gaseous IF2, name: iodine difluoride | ωB97X-D3(BJ) | zero-point vibrational energy (ZPVE) 0.077 eV
free-standing (001) slab of tetragonal (P42/nmc) HfO2 with 4 cation layers, indexed on a 3.6 × 3.6 × 5.2 Å cell, with 2 × (O replaced by 2 F) on each face per 25 Å² cell | r2SCAN+rVV10 (remark: not checked against measurements; the film left that phase as it relaxed, and what it became depends on the search) | average bond length in cation layer 1 from the surface (averaged over both surfaces) 2.141 angstrom | average bond length in cation layer 2 from the surface (averaged over both surfaces) 2.138 angstrom